{"formula": "trigonal AuNiPdSn", "sg": "#156", "case": "(11-20) surface, slab thickness = 4.0 Å", "xc": "DFT (PBEsol)", "mean NN distance [Å]": 2.511, "film thickness measured between the outermost atomic centers [Å]": 2.481, "minimum interatomic distance [Å]": 2.494}
{"formula": "monoclinic PdNiSi2", "sg": "#4", "case": "(100) surface, slab thickness = 13.6 Å", "xc": "DFT (PBE)", "mean NN distance [Å]": 2.377, "film thickness measured between the outermost atomic centers [Å]": 12.60, "minimum interatomic distance [Å]": 2.326}
{"formula": "GaAlPSb", "sg": "P3m1", "case": "(11-20) surface, 8.2 Å film", "xc": "DFT (PBEsol)", "mean NN distance [Å]": 2.416, "film thickness measured between the outermost atomic centers [Å]": 7.279, "minimum interatomic distance [Å]": 2.320}
{"formula": "monoclinic ZrSnS4", "sg": "#10", "case": "ultrathin sheet, 2-layer slab", "xc": "r2SCAN+D3(BJ)", "mean NN distance [Å]": 2.554, "distance between the outermost atomic planes [Å]": 8.843, "mean interlayer distance [Å]": 5.926}
{"formula": "ZnS", "case": "(10-10)-oriented film, ca. 10 Å thick, outermost sulfur exchanged for oxygen", "xc": "DFT (PBEsol)", "mean NN distance [Å]": 2.110, "distance between the outermost atomic planes [Å]": 6.475, "nearest-neighbour separation between a substitutional atom and the host film [Å]": 1.858}
{"formula": "t-Te", "case": "(10-11) surface, slab thickness = 8.4 Å", "xc": "DFT (PBEsol)", "mean NN distance [Å]": 2.856, "film thickness measured between the outermost atomic centers [Å]": 6.820, "minimum interatomic distance [Å]": 2.718}
{"formula": "rhombohedral Ba2P", "sg": "#166", "case": "(10-11) surface, slab thickness = 11.7 Å", "xc": "DFT (PBEsol)", "mean NN distance [Å]": 3.078, "film thickness measured between the outermost atomic centers [Å]": 9.245, "minimum interatomic distance [Å]": 3.019}
{"formula": "wurtzite HgTe", "case": "(10-10) surface, slab thickness = 16.0 Å", "xc": "DFT (PBEsol)", "mean NN distance [Å]": 2.784, "film thickness measured between the outermost atomic centers [Å]": 13.75, "minimum interatomic distance [Å]": 2.710}
{"formula": "monoclinic Pt3Se2Te4", "sg": "#8", "case": "(010) surface, slab thickness = 4.0 Å", "xc": "DFT (PBE)", "mean NN distance [Å]": 2.499, "film thickness measured between the outermost atomic centers [Å]": 3.605, "minimum interatomic distance [Å]": 2.417}
{"formula": "CsCl-type NiAl", "case": "(110) surface, slab thickness = 10.2 Å", "xc": "DFT (PBE)", "mean NN distance [Å]": 2.468, "film thickness measured between the outermost atomic centers [Å]": 8.337, "minimum interatomic distance [Å]": 2.422}
{"formula": "orthorhombic InGaPAs", "sg": "#31", "case": "(100) surface, slab thickness = 6.2 Å", "xc": "DFT (PBE)", "mean NN distance [Å]": 2.441, "film thickness measured between the outermost atomic centers [Å]": 4.626, "minimum interatomic distance [Å]": 2.337}
{"formula": "ilmenite-type MgSnO3", "sg": "R-3", "case": "(11-20) surface, 5.3 Å film", "xc": "DFT (PBE)", "mean NN distance [Å]": 2.015, "film thickness measured between the outermost atomic centers [Å]": 4.451, "minimum interatomic distance [Å]": 1.984}
{"formula": "Al2O3", "case": "(100)-oriented film, ca. 12 Å thick, outermost aluminum exchanged for gallium", "xc": "DFT (PBE)", "mean NN distance [Å]": 1.810, "distance between the outermost atomic planes [Å]": 9.865, "nearest-neighbour separation between a substitutional atom and the host film [Å]": 1.942}
{"formula": "hexagonal TiWGe", "sg": "#189", "case": "(10-10) surface, slab thickness = 12.1 Å", "xc": "DFT (PBEsol)", "mean NN distance [Å]": 2.542, "film thickness measured between the outermost atomic centers [Å]": 10.37, "minimum interatomic distance [Å]": 2.456}
{"formula": "trigonal InAlPSb", "sg": "#156", "case": "(11-20) surface, slab thickness = 4.3 Å", "xc": "DFT (PBE)", "mean NN distance [Å]": 2.451, "film thickness measured between the outermost atomic centers [Å]": 2.929, "minimum interatomic distance [Å]": 2.321}
{"formula": "In5GaSe4S2", "sg": "Cm", "case": "sheet, 2 layers", "xc": "r2SCAN+D3(BJ)", "mean NN distance [Å]": 2.550, "distance between the outermost atomic planes [Å]": 13.73, "mean interlayer distance [Å]": 8.346}